Compound; Symmetry; System; Method; Result
LaYNiCu; Amm2; (110) surface, 8.5 Å film; r²SCAN-L; density of states within about 0.2 eV of the Fermi energy 1.081 states/eV per atom
FeZn₂(001) slab; #63; slab thickness = 10.5 Å; GGA-PBEsol; "density of states within about 0.2 eV of the Fermi energy 0.622 states/eV per atom; maximum atom-resolved spin moment 2.471 μ_B"
AuAg₃(010) slab; #12; slab thickness = 8.6 Å; GGA-PBEsol; density of states within about 0.2 eV of the Fermi energy 0.307 states/eV per atom
Au5Cu4Ge; P4/mmm; -; r²SCAN; density of states within about 0.2 eV of the Fermi energy 0.291 states/eV per atom